amorphous 1:1:2 indium-gallium-zinc oxide, O atom (bonded to 1 Ga and 2 Zn at 1.82 to 1.91 Å), defect-free, quenched sample 8 by r²SCAN with semicore states (remark: such values missed their lab check; a learned potential made the glass) -> quadrupole coupling C_Q of ¹⁷O 4.42 MHz
Ga-Zn-O in the amorphous phase (Ga:Zn at. ratio 5:1), O atom (bonded to 3 Ga; 1.92 Å from the defect) at interstitial H (charge -1; as a hydroxyl; nearest metals Ga at 2.5 Å, Ga at 2.5 Å, Ga at 2.5 Å, Zn at 2.6 Å and Ga at 3.2 Å) by r2SCAN (remark: such values missed their lab check; a learned potential made the glass; metals trap two of the electrons) -> quadrupole coupling C_Q of ¹⁷O 3.67 MHz, field-gradient asymmetry η 0.73
amorphous In-Zn oxide (In:Zn = 5:1), O atom (bonded to 3 In; 3.36 Å from the defect) at interstitial H (charge -1; as a hydroxyl; nearest metals In at 2.5 Å, In at 2.5 Å, In at 2.6 Å, In at 2.9 Å and In at 2.9 Å) by HSE06 on r²SCAN geometries (remark: such values missed their lab check; a learned potential made the glass; the structure isn't a minimum in HSE06; it may ionize in a larger cell; metals trap two of the electrons, and in HSE06 such forms are almost never as stable as charge +1; includes a lasting rearrangement of the glass) -> quadrupole coupling C_Q of ¹⁷O 5.88 MHz
Ga-Zn-O in the amorphous phase (Ga:Zn at. ratio 1:5), O atom (bonded to 2 Ga and 1 Zn; 1.56 Å from the defect) at an O vacancy (charge +2; the missing O was bonded to 1 Ga and 3 Zn; nearest metals Zn at 2.0 Å, Zn at 2.4 Å, Zn at 2.6 Å, Ga at 2.6 Å and Zn at 3.0 Å) by r2SCAN (remark: such values missed their lab check; a learned potential made the glass) -> quadrupole coupling C_Q of ¹⁷O 4.79 MHz, field-gradient asymmetry η 0.22
In-Zn-O in the amorphous phase (In:Zn at. ratio 1:3), O atom (bonded to 2 In and 2 Zn; 3.06 Å from the defect) at an O vacancy (charge +2; the missing O was bonded to 4 Zn; nearest metals Zn at 1.9 Å, Zn at 2.1 Å, Zn at 2.4 Å, Zn at 2.9 Å and Zn at 2.9 Å) by HSE06 on r²SCAN geometries (remark: such values missed their lab check; a learned potential made the glass) -> quadrupole coupling C_Q of ¹⁷O -1.33 MHz
amorphous 2:3:1 indium-gallium-zinc oxide, O atom (bonded to 2 In and 2 Ga; to 1 In and 2 Ga without the defect; 2.42 Å from the defect) at interstitial H (charge -1; as H on metal; nearest metals Ga at 1.9 Å, Ga at 2.0 Å, In at 2.0 Å, Zn at 2.6 Å and In at 3.3 Å) by LAK on r²SCAN geometries (remark: such values missed their lab check; a learned potential made the glass; usually not the lowest form at this charge) -> quadrupole coupling C_Q of ¹⁷O 3.96 MHz
In-Ga-O in the amorphous phase (In:Ga at. ratio 1:1), O atom (bonded to 2 In and 1 Ga; 2.77 Å from the defect) at an O vacancy (charge 0; the missing O was bonded to 2 In and 2 Ga; nearest metals Ga at 1.3 Å, In at 1.9 Å, In at 2.2 Å, Ga at 2.6 Å and Ga at 3.6 Å) by r2SCAN (remark: such values missed their lab check; a learned potential made the glass) -> quadrupole coupling C_Q of ¹⁷O 4.14 MHz, field-gradient asymmetry η 0.28
amorphous In-Ga-Zn oxide (In:Ga:Zn = 5:1:6), O atom (bonded to 4 Zn; 3.93 Å from the defect) at interstitial H (charge -1; as H on metal; nearest metals In at 1.8 Å, Ga at 2.2 Å, Zn at 2.6 Å, Zn at 2.7 Å and Ga at 2.9 Å) by r2SCAN (remark: such values missed their lab check; a learned potential made the glass; usually not the lowest form at this charge) -> quadrupole coupling C_Q of ¹⁷O 2.62 MHz, field-gradient asymmetry η 0.25
amorphous In-Zn oxide (In:Zn = 2:1), O atom (bonded to 3 In; 3.30 Å from the defect) at interstitial H (charge +1; as a hydroxyl; nearest metals In at 2.6 Å, In at 2.6 Å, In at 2.9 Å, In at 3.4 Å and In at 3.5 Å) by LAK on r²SCAN geometries (remark: such values missed their lab check; a learned potential made the glass) -> quadrupole coupling C_Q of ¹⁷O 3.89 MHz
amorphous 3:2:1 indium-gallium-zinc oxide, O atom (bonded to 3 In and 1 Zn at 1.89 to 2.41 Å), defect-free, quenched sample 8 by r²SCAN with semicore states (remark: such values missed their lab check; a learned potential made the glass) -> quadrupole coupling C_Q of ¹⁷O 2.43 MHz
amorphous Ga-Zn oxide (Ga:Zn = 1:1), O atom (bonded to 1 Ga and 2 Zn; 2.96 Å from the defect) at an O vacancy with one H 2.2 Å away (charge -1; as H on metal; the missing O was bonded to 1 Ga and 3 Zn; the metals nearest to the vacant site are Zn at 1.5 Å, Zn at 1.9 Å, Zn at 2.1 Å, Ga at 2.3 Å and Ga at 3.4 Å) by r2SCAN (remark: such values missed their lab check; a learned potential made the glass; the structure isn't a minimum in HSE06; metals trap two of the electrons) -> quadrupole coupling C_Q of ¹⁷O 4.82 MHz, field-gradient asymmetry η 0.26
amorphous In-Ga-Zn oxide (In:Ga:Zn = 1:1:4), O atom (bonded to 1 In, 1 Ga and 1 Zn; 3.74 Å from the defect) at interstitial H (charge -1; as H on metal; nearest metals Zn at 1.7 Å, In at 2.0 Å, Zn at 2.8 Å, In at 3.3 Å and Zn at 3.4 Å) by r2SCAN (remark: such values missed their lab check; a learned potential made the glass; usually not the lowest form at this charge) -> quadrupole coupling C_Q of ¹⁷O 4.67 MHz, field-gradient asymmetry η 0.66
amorphous 1:4:1 indium-gallium-zinc oxide, O atom (bonded to 3 Ga; 3.29 Å from the defect) at an O vacancy holding two H (charge +2; as one H on metal and a hydroxyl; the missing O was bonded to 2 Ga and 1 Zn; nearest metals Ga at 1.9 Å, Ga at 2.2 Å, Zn at 2.6 Å, Ga at 3.0 Å and Ga at 3.6 Å) by HSE06 on r²SCAN geometries (remark: such values missed their lab check; a learned potential made the glass) -> quadrupole coupling C_Q of ¹⁷O 6.31 MHz
In-Zn-O in the amorphous phase (In:Zn at. ratio 1:2), O atom (bonded to 2 In and 2 Zn at 1.93 to 2.25 Å), defect-free, quenched sample 3 by LAK on r²SCAN geometries (remark: such values missed their lab check; a learned potential made the glass) -> quadrupole coupling C_Q of ¹⁷O -1.51 MHz
amorphous In-Ga-Zn oxide (In:Ga:Zn = 2:1:3), O atom (bonded to 2 In and 1 Zn at 1.98 to 2.09 Å), defect-free, quenched sample 5 by LAK on r²SCAN geometries (remark: such values missed their lab check; a learned potential made the glass) -> quadrupole coupling C_Q of ¹⁷O 4.68 MHz
amorphous 10:1:1 indium-gallium-zinc oxide, O atom (bonded to 3 In and 1 Zn; 3.24 Å from the defect) at interstitial H (charge +1; as a hydroxyl; nearest metals In at 2.5 Å, In at 2.6 Å, In at 2.6 Å, In at 2.8 Å and In at 3.1 Å) by LAK on r²SCAN geometries (remark: such values missed their lab check; a learned potential made the glass; includes a lasting rearrangement of the glass) -> quadrupole coupling C_Q of ¹⁷O 1.95 MHz
am-Ga$_2$O$_3$, O atom (bonded to 3 Ga; 2.78 Å from the defect) at an O vacancy holding two H (charge +2; as one H on metal and a hydroxyl; the missing O was bonded to 3 Ga; nearest metals Ga at 1.7 Å, Ga at 2.1 Å, Ga at 2.9 Å, Ga at 3.3 Å and Ga at 3.4 Å) by HSE06 on r²SCAN geometries (remark: such values missed their lab check; a learned potential made the glass) -> quadrupole coupling C_Q of ¹⁷O 6.37 MHz
am-InGaZnO$_4$, O atom (bonded to 1 Ga and 2 Zn; 3.17 Å from the defect) at an O vacancy with one H 2.2 Å away (charge -1; as H on metal; the missing O was bonded to 1 In, 1 Ga and 1 Zn; the metals nearest to the vacant site are In at 1.6 Å, Ga at 1.7 Å, Zn at 2.5 Å, Zn at 2.7 Å and Ga at 3.7 Å) by LAK on r²SCAN geometries (remark: such values missed their lab check; a learned potential made the glass; metals trap two of the electrons, and in HSE06 such forms are almost never as stable as charge +1) -> quadrupole coupling C_Q of ¹⁷O 3.82 MHz
In-Ga-O in the amorphous phase (In:Ga at. ratio 2:1), O atom (bonded to 2 In and 2 Ga; 2.57 Å from the defect) at an O vacancy holding two H (charge 0; as two H on metals; the missing O was bonded to 4 In; nearest metals In at 2.2 Å, In at 2.2 Å, In at 2.3 Å, In at 2.4 Å and Ga at 3.7 Å) by LAK on r²SCAN geometries (remark: such values missed their lab check; a learned potential made the glass) -> quadrupole coupling C_Q of ¹⁷O 3.19 MHz
In-Ga-O in the amorphous phase (In:Ga at. ratio 1:5), O atom (neighbours Ga at 1.83 Å (which has 4 O), Ga at 1.89 Å (4 O), In at 2.18 Å (4 O); 3.29 Å from the defect) at interstitial H (charge -1; as H on metal; nearest metals In at 1.8 Å, Ga at 2.5 Å, Ga at 2.7 Å, Ga at 2.9 Å and Ga at 3.0 Å) by r2SCAN (remark: such values missed their lab check; a learned potential made the glass; usually not the lowest form at this charge) -> quadrupole coupling C_Q of ¹⁷O 4.80 MHz, field-gradient asymmetry η 0.78
amorphous In-Zn oxide (In:Zn = 1:1), O atom (bonded to 2 In and 2 Zn; 3.74 Å from the defect) at interstitial H (charge +1; as a hydroxyl; nearest metals Zn at 2.5 Å, Zn at 2.5 Å, Zn at 2.5 Å, In at 2.7 Å and In at 2.8 Å) by HSE06 on r²SCAN geometries (remark: such values missed their lab check; a learned potential made the glass; includes a lasting rearrangement of the glass; the sign means little, as η is near 1) -> quadrupole coupling C_Q of ¹⁷O 3.22 MHz
amorphous 2:1:2 indium-gallium-zinc oxide, O atom (bonded to 2 In, 1 Ga and 1 Zn at 1.93 to 2.20 Å), defect-free, quenched sample 7 by LAK on r²SCAN geometries (remark: such values missed their lab check; a learned potential made the glass) -> quadrupole coupling C_Q of ¹⁷O -3.17 MHz
amorphous In-Ga-Zn oxide (In:Ga:Zn = 3:1:2), O atom (bonded to 3 In and 1 Ga; 2.98 Å from the defect) at interstitial H (charge -1; as a hydroxyl; nearest metals Ga at 2.3 Å, Zn at 2.6 Å, In at 2.7 Å, Ga at 2.8 Å and In at 2.8 Å) by LAK on r²SCAN geometries (remark: such values missed their lab check; a learned potential made the glass; it may ionize in a larger cell; metals trap two of the electrons, and in HSE06 such forms are almost never as stable as charge +1) -> quadrupole coupling C_Q of ¹⁷O 3.42 MHz
Ga-Zn-O in the amorphous phase (Ga:Zn at. ratio 2:1), O atom (of a hydroxyl; neighbours Ga at 1.89 Å (which has 4 O), Ga at 2.14 Å (5 O); H at 0.979 Å; 0.98 Å from the defect) at interstitial H (charge +1; as a hydroxyl; nearest metals Ga at 2.3 Å, Ga at 2.6 Å, Ga at 2.7 Å, Ga at 3.1 Å and Ga at 3.3 Å) by r2SCAN (remark: such values missed their lab check; a learned potential made the glass; includes a lasting rearrangement of the glass; the sign means little, as η is near 1) -> quadrupole coupling C_Q of ¹⁷O 6.23 MHz, field-gradient asymmetry η 0.86